[PBEsol] Zr₂PtPd (space group Amm2): E_form = -0.9 eV atom⁻¹
[TM] W₂GeSi₃ (space group P4/nmm): density of states within about 0.4 eV of the Fermi energy = 0.153 states/eV per atom
[DD-RSH-CAM] HgBe₅S₃Se₃ (space group P3m1): calculated minimum vertical band gap = 2.771 eV
[LDA] chalcopyrite ZnGeN₂, -1% biaxial strain in the (001) plane: strain energy = 1.708 meV/atom, average of the two in-plane principal stresses (tension taken as positive) = -2.477 GPa